DFT results

According to DFT (r2SCAN), CsCl-type NiAl(110) + 7.5 F/nm² (random deposition, annealed) (sample-averaged (N = 2), 93 Å² surface area per cell) has a mean Al-F bond length between added atoms and the substrate of 1.81 Å and a mean Ni-F bond length between added atoms and the substrate of 2.11 Å.